Simulation summary

[r²SCAN] YSc2Au4Si4 (Immm): DOS at EF = 0.21 per eV per atom